Calculated properties

| Formula | Space group | Theory | Remark | Maximum on-site magnetic moment [Bohr magnetons] | Js [T] | Unsigned degree of spin polarisation at EF [%] | min(E_non-FM) − EFM [meV per magnetic atom] |
|---|---|---|---|---|---|---|---|
| manganese boride (Mn₂B₃) | Cmcm | r2SCAN meta-GGA | the magnetic order is undecided | 2.79 | 0.00 | 0.00 | -4 |
| intermetallic CePtGa | Pnma | r2SCAN+rVV10 | the magnetic order is undecided | 0.87 | 0.20 | 54 | 5 |